Q: What does hybrid DFT (HSE06) give for InZnVF₆(11-20) surface in #149 (8.0 Å thick film)?
A: The largest spin moment on one atom is 1.644 μB.

Q: What does BEEF-vdW give for an Ag dopant on a Cu site (Ag(Cu)) in MgCuO₂ in #67 (1-in-8 replacement) (remark: doubtful: it includes the strain energy of another functional's geometry)?
A: The substitution energy is 1.4 eV.

Task: estimate the hybrid DFT (HSE06) result for LuMn2C2 in Fddd.
Answer: density of states within about 0.4 eV of the Fermi level 0.289 states/eV per atom

Task: estimate the hybrid DFT (HSE06) result for an Al dopant on a Mg site (Al(Mg)) in MgIn₂GeN₄ in #121 (1-in-5 replacement) (remark: doubtful: it includes the strain energy of another functional's geometry).
Answer: substitution energy 0.3 eV

Q: What does DFT (r2SCAN) give for Cd substituting for In in Ag5In in R32 (1 in 4)?
A: The density of states within about 0.4 eV of the Fermi level is 0.248 states/eV per atom.

Q: What does r²SCAN+SOC give for a neutral La monovacancy (V(La)) (next to 4 S, 1 Se and 4 Te) in a sheet of La₂SeSTe₄ (32-atom simulation cell, with respect to the elemental phases) (remark: doubtful: it includes the strain energy of another functional's geometry)?
A: The formation energy is 7.1 eV.

Q: What does DFT-PBEsol give for CoAuIn₃ in #156?
A: The density of states within about 0.4 eV of the Fermi level is 0.398 states/eV per atom.

Task: estimate the DFT-PBEsol result for Ni10Ag2ZnSb3 in Pmm2 (close pair).
Answer: density of states within about 0.4 eV of the Fermi level 0.796 states/eV per atom and interaction energy of the pair (negative for attraction) -0.691 eV

Q: What does SevenNet-0 (machine-learned potential) give for a Zn dopant on a Cu site (Zn(Cu)) in TiCoCu in #129 (1-in-8 replacement)?
A: The substitution energy is -0.2 eV.

Q: What does PET-OMAD-S (machine-learned potential) give for La₆Pd₉Au₃Si₂Sb₁₀ in #1 (middle pair)?
A: The interaction energy of the pair (negative for attraction) is -0.281 eV.

Task: estimate the DFT (r2SCAN) result for chalcopyrite AgGaS2 in I-42d.
Answer: lattice constant a 5.757 Å and lattice constant c 10.39 Å
Measurements on it find a = 5.755 Å.

Q: What does SCAN+rVV10 give for a slab model of the (100) surface of HgTlCl (with a thickness of about 9 Å, orientation given in the ordered crystal's own axes)?
A: The electron affinity is 3.9 eV.

Q: What does rMS-RPBEl give for TaNb₂Mo₅(100) surface in #139 (11.2 Å thick film)?
A: The density of states within about 0.2 eV of the Fermi level is 0.737 states/eV per atom.

Task: estimate the hybrid DFT (HSE06) result for CaRhZn(110) surface in #62 (11.1 Å thick film).
Answer: calculated band gap 0.0 eV

Q: What does WC give for Co₄Pt₅Zn(110) surface in #123 (7.6 Å thick film)?
A: The calculated band gap is 0.0 eV.

Task: estimate the HSE03+SOC result for CsLiPbSe₂(001) surface in #12 (9.8 Å thick film) (remark: doubtful: it includes the strain energy of another functional's geometry).
Answer: surface energy 0.1 J/m²

Q: What does PET-OMat-S (machine-learned potential) give for a Sb dopant on a Si site (Sb(Si)) in akimotoite (magnesium metasilicate) in #148 (1-in-8 replacement)?
A: The substitution energy is 6.3 eV.

Q: What does DFT (r2SCAN) give for Sr₂Ag₂NiO₂Se₂(100) surface in #139 (7.9 Å thick film)?
A: The work function is 3.5 eV.

Task: estimate the optB88-vdW result for Ca8Zn3CdSi4 in Pm-3m (remark: doubtful: it includes the strain energy of another functional's geometry).
Answer: formation energy -0.5 eV per atom

Task: estimate the DFT (r2SCAN) result for LaSc₃Al₈ in #8.
Answer: lattice constant a 9.431 Å, lattice constant b 5.445 Å and lattice constant c 9.502 Å

Q: What does BEEF-vdW give for GaAl₂N₂P(11-20) surface in #156 (10.0 Å thick film)?
A: The calculated smallest direct gap is 0.391 eV.

Q: What does v2-sregTM give for the (110) surface of Co2ZnGe in P4/mmm (6.0 Å film)?
A: The work function is 4.8 eV.

Task: estimate the DFT (r2SCAN) result for SrSnF₆ in #225.
Answer: volume 21 Å³ per atom

Task: estimate the r²SCAN+D3(BJ) result for MgCd₃SSe₃(010) surface in #8 (10.6 Å thick film).
Answer: calculated smallest direct gap 2.194 eV

Task: estimate the r²SCAN+D3(BJ) result for barium digermanide in #191 (remark: doubtful).
Answer: density of states within about 0.4 eV of the Fermi level 0.504 states/eV per atom

Q: What does DFT (r2SCAN) give for a neutral S monovacancy (V(S)) (site 5 of 7) in Cd₈S₇Se in #156 (48-atom simulation cell, with respect to the elemental phases) (remark: doubtful: two programs disagree under PBEsol)?
A: The formation energy is 3.1 eV.

Q: What does DFT (r2SCAN) give for a Lu dopant on an Y site (Lu(Y)) in YPt₂Cu in #139 (1-in-8 replacement)?
A: The lattice constant a is 4.132 Å, the lattice constant c is 7.893 Å, the mean distance from the doped site to its 12 nearest neighbours is 2.854 Å and the change in volume per atom is -0.451 %.

Task: estimate the SevenNet-0 (machine-learned potential) result for Ag7AuAl6 in Amm2.
Answer: highest zone-centre vibration of the computed cell 266.5 cm⁻¹

Task: estimate the DFT-PBEsol result for a slab model of the (010) surface of Hf₂NiGeSi (with a thickness of about 8 Å, orientation given in the ordered crystal's own axes).
Answer: work function 4.4 eV

Q: What does DFT-PBEsol give for ScIn₂AlN₄ in #6?
A: The bulk modulus is 151 GPa.

Q: What does DD-r²SCANH give for a neutral Zn monovacancy (V(Zn)) (site 3 of 4) in Zn₇SSe₆ in #44 (28-atom supercell) (remark: doubtful: the moment doesn't fit the electron count, so bands are partly filled on this k-mesh)?
A: The calculated widest gap near the Fermi level is 1.870 eV, the calculated gap between filled and empty levels is 0.000 eV, the net spin moment of the cell is 1 μB and the largest spin moment on one atom is 0.240 μB.

Q: What does hybrid DFT (HSE06) give for an Ir dopant on a Ta site (Ir(Ta)) in B-ditantalum pentoxide (1-in-8 replacement)?
A: The substitution energy is 9.0 eV.